First-principles data

According to MACE-MPA-0 (machine-learned potential), Sc2MnAuC [No. 123] (pressurized to 4 GPa) (remark: not the ground state) has a cell volume per atom of 14.9 Å^3/atom.